DFT results

free-standing (100) slab of polar orthorhombic (Pca21) ZrO2 with 6 cation layers, polar axis c, at -1.5% biaxial strain, bare
functional: HSE06 on r2SCAN+rVV10 geometries
remark: this method missed its lab check; the k-mesh can miss a band edge
depth of the bulk valence band maximum below the average of the two surface vacuum levels: 8.65 eV